First-principles data

When the wet-etch step in which HF and H3O⁺ in water jointly break the Si-O bond of the SiO2 cluster model Si(OSiH3)3-OH (3 more waters included explicitly, 1 mol dm⁻³ etchant with its components already associated, proceeds associatively, not by the lowest path found) is calculated with DLPNO-CCSD(T)/CBS//B3LYP-D4 plus ωB97M-V/SMD solvation (remark: this method missed its lab check), the Gibbs energy barrier at 25 °C (largest rise from the reactants or any minimum reached first) is 86.5 kJ/mol.
When Al-terminated Al3Ta(110) with one Al atom in the surface plane replaced by Ag is calculated with RPBE on rescaled rev-vdW-DF2 geometries (remark: the same calculation in rev-vdW-DF2 missed its lab check on pure metals), the substitution energy (Ag taken from solid Ag, Al returned to solid Al) is 0.40 eV and the segregation energy (from the like site 5.3 Å deep, negative if this site is favored) is -0.60 eV.
When Si substituting for Mo at the coincidence interface of tetragonal MoSi2(110) with β-Si3N4(0001) (substituting on the most compressed Mo site, one antisite atom per 0.53 nm², matched at 3:1 surface cells, rotated by 29.9°, Si3N4 strained by 3.1% and 2.8%) is calculated with r²SCAN (remark: not checked against measurements; an idealized interface, with no sites tried inside the Si3N4; the two sides sheared, so it depends on the coverage), the segregation energy from a substitutional site in bulk MoSi2 (negative if bound) is -4.84 eV.
When a single F atom bound to the Al termination of γ-TiAl(110) is calculated with detailed balance with unit sticking on optB88-vdW//rev-vdW-DF2 (remark: the same calculation in rev-vdW-DF2 missed its lab check on binding energies), the log10 of the desorption rate constant in s⁻¹ (200 °C) is -42.1, the log10 of the desorption rate constant in s⁻¹ (300 °C) is -32.2 and the log10 of the desorption rate constant in s⁻¹ (400 °C) is -25.3.
We ran rev-vdW-DF2 on CHCHCHCHCCHC* → CHCHCCHC* + C2H2* on Rh(111) (remark: not checked against measurements) and found that its reaction energy (each species adsorbed separately) is 0.34 eV.
We ran RPBE//rev-vdW-DF2 on Ir(CH2CHCH2)3(a) → Ir(CH2CHCH2)2(CH2CCH2)(a) + H(a) on the Ir(111) facet and found that its energy of the transition state relative to the gas-phase reactant is 0.55 eV.
When an In atom (bonded to 1 H at 1.80 Å, 2 O at 2.23 to 2.39 Å and 2 As at 2.59 to 2.63 Å; 1.0 Å into the InAs from the interface) in a stack of Al2O3 on In-terminated InAs(001) is calculated with HSE06 (remark: one small model of the interface), the intrinsic-atomic-orbital (IAO) charge of In (ground state) is 0.64 e.
We ran r²SCAN on a Ga atom (neighbours O at 1.85, 1.86, 1.87 and 1.96 Å; nearest metal Ga at 3.03 Å; 2.27 Å from the defect) at an O vacancy (charge +1; the missing O was bonded to 3 Ga; nearest metals Ga at 1.7 Å, Ga at 2.3 Å, Ga at 3.1 Å, Ga at 3.3 Å and Ga at 3.6 Å) in amorphous Ga2O3 (remark: not checked against measurements; a learned potential made the glass; this method's Ga and In couplings were 30 to 70% too small in two measured radicals; the isotropic part lacks core polarization; this form is never the stable one in HSE06) and found that its isotropic ⁶⁹Ga hyperfine coupling is -13.1 MHz, its principal ⁶⁹Ga hyperfine value (smallest in size) is -2.7 MHz, its principal ⁶⁹Ga hyperfine value (middle in size) is -17.1 MHz and its principal ⁶⁹Ga hyperfine value (largest in size) is -19.4 MHz.